Formula  Symmetry  Theory  Result
LaPdIn  P-62m  DFT (PBE)  ρ<sub>calc</sub> 8.11 g cm⁻³; energy relative to competing phases -45 meV atom⁻¹; crystal binding energy relative to isolated atoms 4.23 eV per atom; density of states at the Fermi energy 0.97 per eV per atom
Mg(BF4)I  P3  HSE06 hybrid DFT  calculated min. direct gap 5.06 eV